single silver adatom at the B-type step edge, with its triangular microfacet, on titanium (0001) / transition-state theory on RPBE with PBEsol's prefactor (remark: the same calculation in r2SCAN+rVV10 missed its lab check on barriers) / rate per path of descending the step by a hop (25 °C) 280 s⁻¹ / rate per path of descending the step by a hop (100 °C) 22000 s⁻¹ / rate per path of descending the step by a hop (250 °C) 3.2e+06 s⁻¹ / rate per path of descending the step by a hop (400 °C) 5.1e+07 s⁻¹
Pt monomer at a close-packed step on Rh(100) / transition-state theory on RPBE with PBEsol's prefactor (remark: the same calculation in r2SCAN+rVV10 missed its lab check on barriers) / rate per path of descending the step by a hop (25 °C) 5.6e-06 s⁻¹ / rate per path of descending the step by a hop (100 °C) 0.020 s⁻¹ / rate per path of descending the step by a hop (250 °C) 210 s⁻¹ / rate per path of descending the step by a hop (400 °C) 37000 s⁻¹
a single Fe adatom at a close-packed step of Ir(100) / transition-state theory on PBEsol with r2SCAN+rVV10's prefactor (remark: the same calculation in r2SCAN+rVV10 missed its lab check on barriers) / rate per path of descending the step by a hop (25 °C) 9.4e-11 s⁻¹ / rate per path of descending the step by a hop (100 °C) 3.4e-06 s⁻¹ / rate per path of descending the step by a hop (250 °C) 0.52 s⁻¹ / rate per path of descending the step by a hop (400 °C) 400 s⁻¹
a single Ru adatom at a B step (with a triangular microfacet) of Pd(111) / transition-state theory on RPBE with PBEsol's prefactor (remark: the same calculation in r2SCAN+rVV10 missed its lab check on barriers; the adatom is metastable, as it's lower once it enters or rearranges the surface; the slab's magnetism may be an artefact) / rate per path of descending the step by a hop (25 °C) 970 s⁻¹ / rate per path of descending the step by a hop (100 °C) 74000 s⁻¹ / rate per path of descending the step by a hop (250 °C) 1e+07 s⁻¹ / rate per path of descending the step by a hop (400 °C) 1.6e+08 s⁻¹
single Al adatom at a B-type step on Al(111) with Ge in every other edge site / transition-state theory on PBEsol with r2SCAN+rVV10's prefactor (remark: the same calculation in r2SCAN+rVV10 missed its lab check on barriers; the adatom is metastable, as it's lower once it enters or rearranges the surface; the added element's arrangement is assumed) / rate per path of descending the step by a hop (25 °C) 3.3e+10 s⁻¹ / rate per path of descending the step by a hop (100 °C) 8.1e+10 s⁻¹
single antimony adatom at the B-type step edge, with its triangular microfacet, on gold (111) / transition-state theory on r2SCAN+rVV10 (remark: this method missed its lab check on barriers) / rate per path of descending the step by a hop (25 °C) 3.5 s⁻¹ / rate per path of descending the step by a hop (100 °C) 870 s⁻¹ / rate per path of descending the step by a hop (250 °C) 460000 s⁻¹ / rate per path of descending the step by a hop (400 °C) 1.5e+07 s⁻¹
single iridium adatom at the B-type step edge, with its triangular microfacet, on hafnium (0001) / transition-state theory on r2SCAN+rVV10 with PBEsol's prefactor (remark: this method missed its lab check on barriers; the adatom is metastable, as it's lower once it enters or rearranges the surface; the program warned about an electronic state; the slab's magnetism may be an artefact) / rate per path of descending the step by a hop (25 °C) 1.3e-22 s⁻¹ / rate per path of descending the step by a hop (100 °C) 1e-15 s⁻¹ / rate per path of descending the step by a hop (250 °C) 7.1e-08 s⁻¹ / rate per path of descending the step by a hop (400 °C) 0.0016 s⁻¹
single Nb adatom at a type-A step edge (square microfacet) of Os(0001) / transition-state theory on r2SCAN+rVV10 (remark: this method missed its lab check on barriers) / rate per path of descending the step by a hop (25 °C) 1e-05 s⁻¹ / rate per path of descending the step by a hop (100 °C) 0.032 s⁻¹ / rate per path of descending the step by a hop (250 °C) 330 s⁻¹ / rate per path of descending the step by a hop (400 °C) 54000 s⁻¹